r2SCAN run on Co2InSb in P21, +1.5% uniaxial strain along [001] finished: longest distance from Co to its first shell of neighbours = 3.322 Å, mean transverse strain = -0.481 %
r2SCAN run on Mg₄Zn₃O₇ (magnesium zinc oxide) in R3̄m finished: mean electron mass = 0.37 m_e
PBEsol run on cubic perovskite LaTiO₃ finished: energy of formation = -3.27 eV/atom
WC run on Ba₂ZnWO₆ (barium zinc tungsten oxide) in Fm3̄m, -2.4% uniaxial strain along [110] finished: energy relative to the unstrained cell = 4.867 meV/atom, uniaxial stress, positive in tension = -4.861 GPa
PET-OMAD-S (machine-learned potential) run on Ba2SrTi3O9 in Amm2, -0.8% biaxial strain in the (001) plane finished: volume = 12.3 Å³/atom
PBEsol run on Zr2Ta5C7 in C2/m, -1.6% uniaxial strain along [001] finished: longest distance from Zr to its first shell of neighbours = 2.294 Å, mean transverse strain = 0.333 %
PBE run on intermetallic PdCo₂ in C2/m finished: net moment = 1.28 μB/atom
HSE06@PBE run on CuPt-ordered GaAlAs2 in R3m, at 1.5 GPa finished: calculated band gap = 1.53 eV
PBEsol run on HfZrSe₄ (hafnium zirconium selenide), sheet, on the lattice of HfZrS4 finished: density of states within about 0.2 eV of the Fermi level = 0.131 states/eV per atom
SevenNet-0 (machine-learned potential) run on HfVTi₂O₈ (hafnium vanadium titanium oxide) in Cmmm, +0.8% uniaxial strain along [100] finished: energy relative to the unstrained cell = 0.693 meV/atom, uniaxial stress, positive in tension = 2.472 GPa
PBE run on Sn₃Se₂Te in I4/mmm finished: energy of formation = -0.36 eV/atom
HSE06 run on GeTe in Fm3̄m, on the lattice of MnTe finished: calculated band gap = 0.00 eV; vs lab value: unstrained GeTe (amorphous): optical gap = 0.52 eV (298 K, photon energy where absorption coefficient is 100 cm-1)
PET-OMAD-S (machine-learned potential) run on InC (indium carbide) in Fm3̄m finished: volume = 13.6 Å³/atom
r2SCAN run on Sr₂RhVO₆ (strontium rhodium vanadium oxide) in Fm3̄m finished: net moment = 0.00 μB/atom
r2SCAN+rVV10 run on SrCaZr2O6 in P4/mmm finished: energy of formation = -3.58 eV/atom
PBEsol run on Ta₂O₅ (tantalum oxide) in Pmmn, +2% biaxial strain in the (100) plane finished: calculated band gap = 2.42 eV; vs lab value: unstrained Ta2O5 (phase not stated): band gap = 4.0 eV (approximate)